β-Ga2O3 (space group C2/m), As on O's site, charge +2, spin 1/2, on the O site with 3 Ga at a mean 1.91 Å, about C1 symmetry, nucleus: Ga with 4 O at 1.82 to 1.89 Å, 3.06 Å from the atom with the most spin by r2SCAN on HSE06 geometries (remark: this charge is never the stable one) -> ⁶⁹Ga quadrupole coupling constant 14.9 MHz, spin-up minus spin-down electron count in the atom's Voronoi cell 0.003 electrons
Ga1 N1, interstitial Ni atom (Ni_{i}), charge +2, spin 1, about C3v symmetry, nucleus: Ga with 4 N at 1.93 to 2.01 Å, 3.93 Å from the atom with the most spin, mean of 3 alike by r2SCAN on HSE06 geometries -> ⁶⁹Ga quadrupole coupling constant 16.4 MHz, spin-up minus spin-down electron count in the atom's Voronoi cell 0.006 electrons
Ga1 In1 O4 Zn1 (space group P2/m), Fe at the Ga position (Fe_{Ga}), Ga and Zn ordered in rows, charge +1, spin 2, about Cs symmetry, nucleus: Ga with 5 O at 1.87 to 2.15 Å, 3.32 Å from the atom with the most spin, mean of 2 alike by DFT-HSE06 (remark: the sign means little, as η is near 1) -> ⁶⁹Ga quadrupole coupling constant -8.34 MHz, nuclear quadrupole coupling asymmetry η 0.98